Calculated properties

[PET-OMAD-S (machine-learned potential)] Cs₂BaCdHgS₄ (Cm, No. 8): cell volume per atom = 31 Å³/atom
[DFT-HSE06] K₃ReH₆ (Fm3̄m, No. 225): calculated band gap = 0.0 eV
[rev-vdW-DF2] TiZnGa(112̄0) slab (P6̄m2, No. 187), 4.2 Å slab (remark: doubtful: it includes the strain energy of another functional's geometry): surface energy σ = 1.4 J/m²
[DFT-PBEsol] LaY₃As₄ (Cmmm, No. 65), neutral yttrium vacancy (VY) (site 1 of 2), 48-atom supercell, referenced to the pure elements: formation energy E_f = 6.5 eV
[DFT (LDA)] CuInBrI₃ (P1, No. 1), aluminum replacing indium (AlIn), substituted fraction x = 1/5 (remark: doubtful: it includes the strain energy of another functional's geometry): substitutional energy = -0.9 eV
[r²SCAN+SOC] Fr₂PtH₂(100) slab (I4/mmm, No. 139), 4.4 Å slab: valence band maximum below the vacuum level = 2.1 eV
[DFT-r2SCAN] VCo6Ge (P4/mmm), In substituting for Ge, 1 in 4 (remark: doubtful): a-axis lattice constant = 3.566 angstrom, unit cell dimension c = 7.334 angstrom, mean dopant–neighbour distance over the 12 closest atoms = 2.629 angstrom, ΔV_atom/V_atom = 2.313 %
[DFT-HSE06] Cu₂GeSeTe₂(100) slab (Imm2, No. 44), 6.4 Å slab (remark: doubtful): calculated band gap = 0.2 eV